First-principles data

| Formula | Space group | Theory | DOS within ~0.4 eV of E_F [states/eV per atom] |
|---|---|---|---|
| V₃SnC₂ | P6₃/mmc, hexagonal | MS0 | 0.750 |